PBEsol run on monoclinic Sn4Co3Au in No. 12 finished: average distance from the Co site to its 8 nearest neighbors = 2.601 Å
PBE run on monoclinic CoPtGeSi in No. 11 finished: average distance from the Co site to its 8 nearest neighbors = 2.465 Å
PBE run on monoclinic Fe3Co2 in No. 12 finished: average distance from the Co site to its 8 nearest neighbors = 2.460 Å